Computed values

orthorhombic ordered Cd0.5Zn0.5O (Pmmn) was studied in PBEsol, where its DOS within ~0.2 eV of EF equals 0.129 states/eV per atom.

Within OFR2, tetragonal Ru2CeAs2 (I4/mmm) is found to have a DOS within ~0.2 eV of EF of 1.079 states/eV per atom, a spin polarisation near the Fermi level of 52.61 % and a highest spin moment of any atom of 0.777 μB.

tetragonal Al5CoRh4 (P4/mmm) was studied in PBEsol, where its DOS within ~0.2 eV of EF equals 0.279 states/eV per atom.

hexagonal CrVP (P-62m) (cell parameters taken from TiCrP) was studied in HSE06, where its DOS within ~0.2 eV of EF equals 0.485 states/eV per atom.